DFT results

DD-PBE0 on HSE06 geometries predicts that the Cl-P pair (Cl_C–P_Si) in 4H-SiC (P6_3mc, #186) (4H polytype, charge -1, spin 1/2, on the hexagonal site of C and the quasi-cubic site of Si, about C1 symmetry, nucleus: Si with 3 C at 1.83 to 1.84 Å and 1 Cl at 2.41 Å, with the most spin) has a Voronoi spin population of the atom of 0.286 electrons.